Compound; Symmetry; Case; Method; Result
Ba₂NiPtSb₂; P6̄m2; -; LDA; "electronic DOS in a window of about ±0.2 eV centered on the Fermi energy 1.003 states/eV per atom; maximum local spin moment 0.000 μB"
FePdPt₂; Pmmm; -; HSE; "electronic DOS in a window of about ±0.2 eV centered on the Fermi energy 0.348 states/eV per atom; degree of spin polarisation around EF -19.97 %; maximum local spin moment 3.730 μB"
hexagonal niobium diboride; -; -; r²SCAN; "electronic DOS in a window of about ±0.2 eV centered on the Fermi energy 0.331 states/eV per atom; Fermi-surface average of vF 8.520 10⁵ m/s"
NiPtRu₂Si₄; Amm2; -; GGA-PBEsol; electronic DOS in a window of about ±0.2 eV centered on the Fermi energy 0.473 states/eV per atom
PbTiSe3; Pm-3m; -; TPSS; electronic DOS in a window of about ±0.2 eV centered on the Fermi energy 0.468 states/eV per atom
CuMg₂; Fm3̄m; same cell size and shape as Mg₂Ni; LDA; "electronic DOS in a window of about ±0.2 eV centered on the Fermi energy 0.445 states/eV per atom; Fermi-surface average of vF 9.711 10⁵ m/s; Hill-averaged shear modulus GH 11.22 GPa; E_VRH 31.93 GPa; C11 112.3 GPa; C12 48.40 GPa"
Ag₅Al₂; I4/mmm; -; HSE03; electronic DOS in a window of about ±0.2 eV centered on the Fermi energy 0.216 states/eV per atom
Ta4InSnC2; P-6m2; -; r²SCAN; "electronic DOS in a window of about ±0.2 eV centered on the Fermi energy 0.418 states/eV per atom; Hill-averaged shear modulus GH 91.92 GPa; E_VRH 236.2 GPa; C11 289.2 GPa; C12 104.4 GPa; C13 143.4 GPa"
Al₆Cu₃Pt; P3m1; +1.2% equibiaxial strain in (0001); GGA-PBEsol; "electronic DOS in a window of about ±0.2 eV centered on the Fermi energy 0.287 states/eV per atom; energy relative to the unstrained structure 3.423 meV per atom; direction-averaged in-plane stress σip (positive for tension) 2.915 GPa"
As₂GdY; R3̄m; -; r²SCAN; "electronic DOS in a window of about ±0.2 eV centered on the Fermi energy 0.080 states/eV per atom; degree of spin polarisation around EF 27.81 %; maximum local spin moment 6.794 μB"
Ca2YPt2PdGa3; Amm2; at 3 GPa; HSE; electronic DOS in a window of about ±0.2 eV centered on the Fermi energy 0.400 states/eV per atom
Al₅IrNi₃Ru; P4mm; +2% equibiaxial strain in (001); SCAN; electronic DOS in a window of about ±0.2 eV centered on the Fermi energy 0.332 states/eV per atom